Computed values

Calculations on a surface Al atom (bonded to 6 Ru and 3 Al, and to S of the adsorbate; level with the adsorbate-free surface's top heavy atom) beside reacted H2S (split into S (on Al and Ru) and 2 × H (on Ru)) on bare RuAl(110) surface (areal coverage of 1.00 per square nanometer) with PBEsol ΔSCF on r2SCAN+rVV10 geometries (remark: its lab check passed, but had no case like this; its calibration, in a metal, may not carry over; other products may be lower) yield an Al 2p3/2 core-electron binding energy (CEBE) from E<sub>F</sub> on a scale anchored to one measured line of 72.19 eV.

With PBEsol ΔSCF on r2SCAN+rVV10 geometries, we obtain for a surface Al atom (bonded to 3 N, and to O of the adsorbate; 0.1 Å below the adsorbate-free surface's top heavy atom) beside intact adsorbed H2O2 on bare AlN(10-10) surface (areal coverage of 1.08 per square nanometer) (remark: its lab check passed, but had no case like this; its calibration, in a metal, may not carry over; at best metastable, as a reacted form is lower) an Al 2p3/2 BE (vs. E<sub>vac</sub> of the adsorbate-free surface, one-point calibration to experiment) of 78.02 eV.

With PBEsol ΔSCF on r2SCAN+rVV10 geometries, we obtain for an Al atom (bonded to 3 C, and to O of the surface) of intact adsorbed AlEt3 on fully oxygen-covered TiN(111), with the O adatoms extending the N sublattice and a third of them carrying H (areal coverage of 1.08 per square nanometer) (remark: its lab check passed, but had no case like this; an idealized termination; its calibration, in a metal, may not carry over) an Al 2p3/2 core-electron binding energy (CEBE) from E<sub>F</sub> on a scale anchored to one measured line of 72.50 eV.

With HSE06 ΔSCF on r2SCAN+rVV10 geometries, we obtain for a surface Al atom (bonded to 4 O; 2.9 Å below the adsorbate-free surface's top heavy atom) beside reacted CF2 (turned into CH2F2O (with H2O from the slab, with no bond to the surface)) on amorphous Al<sub>2</sub>O<sub>3</sub> with a surface OH density of 7.2 nm⁻² (areal coverage of 0.90 per square nanometer) (remark: its lab check passed, but had no case like this; one small patch, and a learned potential made the glass; the surface is metastable, as it has a lower form; its calibration, in a metal, may not carry over; other products may be lower) an Al 2p3/2 BE (vs. E<sub>vac</sub> of the adsorbate-free surface, one-point calibration to experiment) of 79.51 eV.

With PBEsol ΔSCF on r2SCAN+rVV10 geometries, we obtain for an Al atom (bonded to 2 C and Cl, and to O of the surface) of intact adsorbed AlMe2Cl on clean monoclinic HfO<sub>2</sub>(-111) surface (areal coverage of 0.76 per square nanometer) (remark: its lab check passed, but had no case like this; its calibration, in a metal, may not carry over) an Al 2p3/2 BE (vs. E<sub>vac</sub> of the adsorbate-free surface, one-point calibration to experiment) of 78.33 eV.

Calculations on a surface Al atom (bonded to 7 Al, and to Cl of the adsorbate; 0.3 Å above the adsorbate-free surface's top heavy atom) beside the adsorbed product of the step MoO2Cl2 → MoOCl2* + O* on bare Al(111) (coverage 0.91 per nm²) with r2SCAN ΔSCF on r2SCAN+rVV10 geometries (remark: its lab check passed, but had no case like this; the product may have lower forms) yield an Al 2p3/2 core-electron binding energy (CEBE) from E<sub>F</sub> on a scale anchored to one measured line of 73.11 eV, a ΔE<sub>B</sub>(Al 2p3/2) relative to the substrate line of 0.45 eV, an Al 2p3/2 initial-state shift vs. the substrate line of 0.50 eV and a final-state (screening) contribution to the Al 2p3/2 binding energy shift from the substrate line of -0.05 eV.

Calculations on a surface Al atom (bonded to 6 Ni and 4 Al, and to O of the adsorbate; 0.1 Å above the adsorbate-free surface's top heavy atom) beside intact adsorbed H2O on bare NiAl(110) surface (areal coverage of 1.08 per square nanometer) with r2SCAN ΔSCF on r2SCAN+rVV10 geometries (remark: its lab check passed, but had no case like this; its calibration, in a metal, may not carry over) yield an Al 2p3/2 core-electron binding energy (CEBE) from E<sub>F</sub> on a scale anchored to one measured line of 72.86 eV.

With r2SCAN ΔSCF on r2SCAN+rVV10 geometries, we obtain for an Al atom (in C4H10Al; bonded to 2 C, and to O of the surface) of reacted AlEt3 (split into C4H10Al (on O) and C2H5 (on Si)) on amorphous SiO<sub>2</sub> with a surface OH density of 4.1 nm⁻² (areal coverage of 0.69 per square nanometer) (remark: its lab check passed, but had no case like this; one small patch, and a learned potential made the glass; the surface is metastable, as it has a lower form; its calibration, in a metal, may not carry over; other products may be lower) an Al 2p3/2 BE (vs. E<sub>vac</sub> of the adsorbate-free surface, one-point calibration to experiment) of 79.29 eV.

Calculations on an Al atom (in CH3AlCl; bonded to C and Cl, and to 2 Ge of the surface) of reacted AlMe2Cl (split into CH3AlCl (on Ge) and CH3 (on Ge)) on bare Ge(100), with buckled dimers (p(2×2)) (coverage 0.78 per nm²) with HSE06 ΔSCF on r2SCAN+rVV10 geometries (remark: its lab check passed, but had no case like this; its calibration, in a metal, may not carry over; other products may be lower) yield an Al 2p3/2 BE (vs. E<sub>vac</sub> of the adsorbate-free surface, one-point calibration to experiment) of 77.71 eV.

Calculations on an Al atom (bonded to 3 Cl, and to Si of the surface) of intact adsorbed AlCl3 on NiSi(010) (clean surface, Pnma indexing, b = shortest axis) (areal coverage of 0.89 per square nanometer) with RPBE ΔSCF on r2SCAN+rVV10 geometries (remark: its lab check passed, but had no case like this; the thin slab distorts; the surface is metastable, as it has a lower form; its calibration, in a metal, may not carry over) yield an Al 2p3/2 core-electron binding energy (CEBE) from E<sub>F</sub> on a scale anchored to one measured line of 74.07 eV.

With HSE06 ΔSCF on r2SCAN+rVV10 geometries, we obtain for an Al atom (in C2H6Al; bonded to 2 C, and to Si of the surface) of the adsorbed product of the step Si-H* + AlMe3 → Si-AlMe2* + CH4 on silicon (100) surface in the 2×1 reconstruction with one hydrogen atom bonded to each dimer atom (areal coverage of 0.85 per square nanometer) (remark: its lab check passed, but had no case like this; its calibration, in a metal, may not carry over; the product may have lower forms) an Al 2p3/2 BE (vs. E<sub>vac</sub> of the adsorbate-free surface, one-point calibration to experiment) of 78.06 eV.

Calculations on an Al atom (bonded to 3 C, and to N of the surface) of intact adsorbed AlMe3 on bare β-Si<sub>3</sub>N<sub>4</sub> (0001) surface (areal coverage of 0.67 per square nanometer) with r2SCAN ΔSCF on r2SCAN+rVV10 geometries (remark: its lab check passed, but had no case like this; the surface is metastable, as it has a lower form; its calibration, in a metal, may not carry over; at best metastable, as a reacted form is lower) yield an Al 2p3/2 BE (vs. E<sub>vac</sub> of the adsorbate-free surface, one-point calibration to experiment) of 81.04 eV.

Calculations on an Al atom (in CH3Al; bonded to C, and to 4 W of the surface) of reacted AlMe3 (split into CH3Al (on W) and 2 × CH3 (on W)) on clean W(110) (areal coverage of 0.88 per square nanometer) with r2SCAN ΔSCF on r2SCAN+rVV10 geometries (remark: its lab check passed, but had no case like this; its calibration, in a metal, may not carry over; other products may be lower) yield an Al 2p3/2 core-electron binding energy (CEBE) from E<sub>F</sub> on a scale anchored to one measured line of 71.83 eV.

Calculations on an Al atom (bonded to 3 N, and to O of the surface) of intact adsorbed Al(NMe2)3 on O(2×2)/Ru(0001) surface with hcp-site O at 1/4 ML coverage (areal coverage of 0.99 per square nanometer) with RPBE ΔSCF on r2SCAN+rVV10 geometries (remark: its lab check passed, but had no case like this; its calibration, in a metal, may not carry over) yield an Al 2p3/2 core-electron binding energy (CEBE) from E<sub>F</sub> on a scale anchored to one measured line of 73.10 eV.